First-principles data

Ti2Zr3Mg [P4/mmm, no. 123] by r2SCAN+SOC => DOS near E_F (about ±0.4 eV) 1.038 states/eV per atom